DFT results

Q: What does RPBE give for the (121) facet of Ag4Ga [I4/m] (remark: relaxed again to a volume 10% larger than its try's)?
A: The H adsorption energy (RPBE) is 0.23 eV, the OH adsorption energy (RPBE) is 0.33 eV and the RPBE adsorption energy difference ΔE_H − ΔE_OH is -0.10 eV.

When FeSi2 (β, Cmce) is measured, the ionisation energy is 4.71 eV (n-type film, epitaxial on Si(111), photoelectron threshold).
Task: estimate the r²SCAN+rVV10 result for the (110) facet of β-FeSi2.
Answer: χ (semilocal DFT) 4.10 eV and ionisation potential from a semi-local functional 5.08 eV

Q: What does r2SCAN give for Ca5LaPd6 [Cmmm]?
A: The bulk elastic modulus is 61 GPa.

Task: estimate the r²SCAN+U result for Cu2NiTeO6 [Ibca].
Answer: formation energy from the elements -1.06 eV per atom

Task: estimate the HSE06 result for Na2CS3 [C2/c].
Answer: volume 22.2 Å³ per atom

Q: What does r2SCAN give for Y5UN6 [C2/m]?
A: The volume is 14.5 Å³ per atom.

Q: What does r2SCAN give for the (01-12) facet of Sc5SbTe4 [R-3m]?
A: The r2SCAN E_ads(H2, molecular) is -0.23 eV.

Q: What does BEEF-vdW, on RPBE's structures give for the (001) facet of LaPt5Ge2 [I4/mmm] (slab: large)?
A: The BEEF-vdW adsorption energy of CO is -0.07 eV.

Task: estimate the r2SCAN result for TaW4Mo4 [I4/mmm] (remark: −2.22 eV on another face).
Answer: meta-GGA (r2SCAN) adsorption energy for *O -2.50 eV

Task: estimate the a hydrogen-like model (on r²SCAN's band mass) result for Zn on Ag's site in Ag2Ga2Se3S [C2] (remark: a hydrogen-like estimate).
Answer: position of the defect's donor level below E_CBM 0.02 eV and deepest defect level measured from the nearest band edge 0.02 eV

Q: What does r2SCAN give for the (110) facet of CaTaO2N [Pna21]?
A: The surface energy per unit area is 1.53 J m⁻².

Q: What does r2SCAN give for MnBO3 [C2/c]?
A: The volume is 9.0 Å³ per atom.